Simulation summary

Calculations on interstitial B in monoclinic HfO2 in P21/c (charge -2, spin 1/2, about C1 symmetry, nucleus: O with 3 Hf at 2.02 to 2.13 Å, 2.68 Å from the atom with the most spin) with HSE06 hybrid DFT (remark: this charge is never the stable one) yield a ¹⁷O A-tensor eigenvalue of smallest magnitude of -8.60 MHz, a ¹⁷O A-tensor eigenvalue of intermediate magnitude of -8.66 MHz, an oxygen-17 hyperfine interaction tensor eigenvalue farthest from zero of -22.3 MHz and a core-polarisation term of the isotropic ¹⁷O HFCC of 3.56 MHz.

Calculations on Al on Si's site next to a vacancy of O in α-quartz SiO2 in P3221 (charge 0, spin 1/2, about C1 symmetry, nucleus: O with 1 Si at 1.59 Å and 1 Al at 1.67 Å, 3.9 Å from the atom with the most spin) with HSE06 hybrid DFT (remark: this charge is never the stable one) yield a ¹⁷O A-tensor eigenvalue of smallest magnitude of -9.55 MHz, a ¹⁷O A-tensor eigenvalue of intermediate magnitude of -9.60 MHz, an oxygen-17 hyperfine interaction tensor eigenvalue farthest from zero of -19.6 MHz and a core-polarisation term of the isotropic ¹⁷O HFCC of 2.39 MHz.

Calculations on a vacancy of In in InGaZnO4 in P2/m (Ga and Zn ordered in rows, charge 0, spin 1/2, on the In site with 6 O at a mean 2.19 Å, about C1 symmetry, nucleus: O with 2 Ga at 1.87 to 1.91 Å and 1 Zn at 2.00 Å, 2.76 Å from the atom with the most spin) with HSE06 hybrid DFT (remark: the state is in doubt) yield a ¹⁷O A-tensor eigenvalue of smallest magnitude of -0.89 MHz, a ¹⁷O A-tensor eigenvalue of intermediate magnitude of -1.06 MHz, an oxygen-17 hyperfine interaction tensor eigenvalue farthest from zero of -10.0 MHz and a core-polarisation term of the isotropic ¹⁷O HFCC of 2.27 MHz.

With HSE06 hybrid DFT, we obtain for interstitial O next to interstitial O in monoclinic ZrO2 in P21/c (charge +1, spin 1/2, about C1 symmetry, nucleus: O with 3 Zr at 2.07 to 2.15 Å and 1 O at 2.24 Å, 2.24 Å from the atom with the most spin) a ¹⁷O A-tensor eigenvalue of smallest magnitude of -1.67 MHz, a ¹⁷O A-tensor eigenvalue of intermediate magnitude of -1.93 MHz, an oxygen-17 hyperfine interaction tensor eigenvalue farthest from zero of -80.3 MHz and a core-polarisation term of the isotropic ¹⁷O HFCC of 22.4 MHz.

With HSE06 hybrid DFT, we obtain for Ti_Hf in ordered Hf0.5Zr0.5O2 in Pc (polar orthorhombic phase, Hf and Zr in alternate (001) planes, charge -1, spin 1/2, about C1 symmetry, nucleus: O with 2 Zr at 2.12 to 2.24 Å, 1 Ti at 2.14 Å and 1 Hf at 2.21 Å, 2.14 Å from the atom with the most spin) a ¹⁷O A-tensor eigenvalue of smallest magnitude of -1.38 MHz, a ¹⁷O A-tensor eigenvalue of intermediate magnitude of 4.07 MHz, an oxygen-17 hyperfine interaction tensor eigenvalue farthest from zero of 4.23 MHz and a core-polarisation term of the isotropic ¹⁷O HFCC of 0.26 MHz.

Calculations on N_i in alpha-Al2O3 in R-3c (charge +1, spin 1, about C1 symmetry, nucleus: O with 1 N at 1.26 Å and 2 Al at 1.86 to 2.16 Å, 1.26 Å from the atom with the most spin) with HSE06 hybrid DFT (remark: a lower, rearranged state exists; the ground state is unsure) yield a ¹⁷O A-tensor eigenvalue of smallest magnitude of -25.8 MHz, a ¹⁷O A-tensor eigenvalue of intermediate magnitude of 28.1 MHz, an oxygen-17 hyperfine interaction tensor eigenvalue farthest from zero of -77.5 MHz and a core-polarisation term of the isotropic ¹⁷O HFCC of 42.9 MHz.

With HSE06 hybrid DFT, we obtain for Fe on Ti's site in rutile TiO2 in P42/mnm (charge +1, spin 3/2, about C2v symmetry, nucleus: O with 2 Ti at 1.91 Å and 1 Fe at 2.04 Å, 2.04 Å from the atom with the most spin) (remark: this charge is never the stable one; the ground state is unsure) a ¹⁷O A-tensor eigenvalue of smallest magnitude of -0.40 MHz, a ¹⁷O A-tensor eigenvalue of intermediate magnitude of -2.19 MHz, an oxygen-17 hyperfine interaction tensor eigenvalue farthest from zero of -3.11 MHz and a core-polarisation term of the isotropic ¹⁷O HFCC of -0.80 MHz.

With HSE06 hybrid DFT, we obtain for Ag on Zn's site in wurtzite ZnO in P63mc (charge 0, spin 1/2, about C3v symmetry, nucleus: O with 3 Zn at 2.00 Å and 1 Ag at 2.08 Å, 2.08 Å from the atom with the most spin) a ¹⁷O A-tensor eigenvalue of smallest magnitude of -5.92 MHz, a ¹⁷O A-tensor eigenvalue of intermediate magnitude of -5.92 MHz, an oxygen-17 hyperfine interaction tensor eigenvalue farthest from zero of -161 MHz and a core-polarisation term of the isotropic ¹⁷O HFCC of 44.6 MHz.

Calculations on Ca_In in cubic In2O3 (charge 0, spin 1/2, on the In site with 6 O at a mean 2.18 Å, about C1 symmetry, nucleus: O with 2 In at 2.16 to 2.23 Å and 1 Ca at 2.42 Å, with the most spin) with HSE06 hybrid DFT (remark: a lower, rearranged state exists) yield a ¹⁷O A-tensor eigenvalue of smallest magnitude of 74.9 MHz, a ¹⁷O A-tensor eigenvalue of intermediate magnitude of 77.1 MHz, an oxygen-17 hyperfine interaction tensor eigenvalue farthest from zero of -272 MHz and a core-polarisation term of the isotropic ¹⁷O HFCC of 99.7 MHz.

Calculations on the Al_Sn-V_O associate in rutile SnO2 (charge +2, spin 1/2, about Cs symmetry, nucleus: O with 1 Al at 2.03 Å and 2 Sn at 2.24 to 2.26 Å, with the most spin) with HSE06 hybrid DFT yield a ¹⁷O A-tensor eigenvalue of smallest magnitude of 73.6 MHz, a ¹⁷O A-tensor eigenvalue of intermediate magnitude of 75.2 MHz, an oxygen-17 hyperfine interaction tensor eigenvalue farthest from zero of -311 MHz and a core-polarisation term of the isotropic ¹⁷O HFCC of 112 MHz.

Calculations on Cu_Ge in rutile GeO2 (charge -1, spin 1, about D2h symmetry, nucleus: O with 2 Ge at 1.84 Å and 1 Cu at 1.96 Å, 1.96 Å from the atom with the most spin, mean of 2 alike) with HSE06 hybrid DFT yield a ¹⁷O A-tensor eigenvalue of smallest magnitude of -32.4 MHz, a ¹⁷O A-tensor eigenvalue of intermediate magnitude of -32.9 MHz, an oxygen-17 hyperfine interaction tensor eigenvalue farthest from zero of -62.7 MHz and a core-polarisation term of the isotropic ¹⁷O HFCC of 7.31 MHz.

With HSE06 hybrid DFT, we obtain for C_O in MgO (charge +3, spin 1/2, about Cs symmetry, nucleus: O with 6 Mg at 2.07 to 2.15 Å, 2.48 Å from the atom with the most spin) (remark: this charge is never the stable one) a ¹⁷O A-tensor eigenvalue of smallest magnitude of -17.6 MHz, a ¹⁷O A-tensor eigenvalue of intermediate magnitude of -17.6 MHz, an oxygen-17 hyperfine interaction tensor eigenvalue farthest from zero of -45.8 MHz and a core-polarisation term of the isotropic ¹⁷O HFCC of 7.33 MHz.

Calculations on the O_C-V_C associate in C in Fd-3m (charge 0, spin 1, about C3v symmetry, nucleus: O with 3 C at 1.53 Å, part of the defect, 2.73 Å from the atom with the most spin) with HSE06 hybrid DFT yield a ¹⁷O A-tensor eigenvalue of smallest magnitude of 15.8 MHz, a ¹⁷O A-tensor eigenvalue of intermediate magnitude of 16.9 MHz, an oxygen-17 hyperfine interaction tensor eigenvalue farthest from zero of 16.9 MHz and a core-polarisation term of the isotropic ¹⁷O HFCC of 0.70 MHz.